Simulation summary

SiGe (Cm), (112̄0) biaxial strain ε = -2% (a {110} plane of the underlying cubic structure) / PBEsol / a 6.654 angstrom / b-axis lattice constant 3.982 angstrom / lattice constant c 12.73 angstrom
CuAl₅Ir (P6̄m2) / PBE / a 2.876 angstrom / lattice constant c 29.83 angstrom